Computed values

zinc-blende CdTe [F-43m], vacancy of Te next to interstitial H, charge +1, atom: Cd with 1 H at 1.95 Å and 3 Te at 2.84 to 2.96 Å, 1.9 Å from the defect
functional: r2SCAN meta-GGA
net Bader charge on Cd in the ground state: 0.66 e
change in Cd Bader charge relative to the perfect crystal: 0.06 e

wurtzite GaN [P63mc], Cd on Ga's site next to interstitial H, charge 0, atom: Cd with 4 N at 2.16 to 2.36 Å, part of the defect
functional: r2SCAN meta-GGA
net Bader charge on Cd in the ground state: 1.02 e

one Cd atom on free-standing monolayer 1T-PtS2 with two S vacancies, one in each face and as close as they can be, where it lands
functional: r2SCAN+rVV10
electrons lost by Cd according to Bader charge analysis: 0.67 e
Hirshfeld-partitioned spin magnetization on Cd: 0.08 μB
total spin magnetic moment: 2 μB
minimum Cd–Pt distance: 2.66 Å

IrSi [No. 62], Cd_{i} migration, cell setting with b < a < c
functional: r2SCAN meta-GGA
Bader charge on Cd in the most stable configuration: 0.42 e
Cd magnetic moment in the lowest-energy configuration: 0 μB
relaxation volume in the lowest-energy state: 26.0 Å3
shortest Cd-Si distance in the lowest-energy state: 2.52 Å
shortest Cd-Ir distance in the lowest-energy state: 2.62 Å

Rh [No. 225], Cd diffusion via vacancies, replacing rhodium, with a rhodium-site vacancy as its partner
functional: r2SCAN meta-GGA
Q_B(Cd, TS) from Bader charge analysis: 0.46 e
local magnetic moment on Cd in the transition state: 0 μB
relaxation volume at the saddle point: 2.9 Å3
shortest Cd-Rh interatomic distance at the saddle point: 2.68 Å

Ta5N6 [P63/mcm], Cd on N's site
functional: r2SCAN meta-GGA
QTAIM atomic charge q(Cd): 0.58 e
local magnetic moment on Cd: 0 μB
Ω_rel: 9.4 Å3
minimum Cd-N distance: 2.27 Å
minimum Cd-Ta distance: 2.73 Å

NbC [Fm-3m], Cd migration by the interstitial mechanism
functional: r2SCAN meta-GGA
Bader charge on Cd in the most stable configuration: -0.29 e
Cd magnetic moment in the lowest-energy configuration: 0 μB
relaxation volume in the lowest-energy state: 23.2 Å3
shortest Cd-C distance in the lowest-energy state: 2.20 Å
shortest Cd-Nb distance in the lowest-energy state: 2.50 Å

Mo3Si [No. 223], Cd_{i} migration
functional: r2SCAN meta-GGA
Bader charge on Cd in the most stable configuration: -0.33 e
Cd magnetic moment in the lowest-energy configuration: 0 μB
relaxation volume in the lowest-energy state: 27.2 Å3
shortest Cd-Si distance in the lowest-energy state: 2.52 Å
shortest Cd-Mo distance in the lowest-energy state: 2.76 Å

MoC [No. 187], Cd diffusion via vacancies, replacing carbon, with a carbon-site vacancy as its partner
functional: r2SCAN meta-GGA
Q_B(Cd, TS) from Bader charge analysis: -0.01 e
local magnetic moment on Cd in the transition state: 0 μB
relaxation volume at the saddle point: 17.9 Å3
shortest Cd-C interatomic distance at the saddle point: 2.11 Å
shortest Cd-Mo interatomic distance at the saddle point: 2.35 Å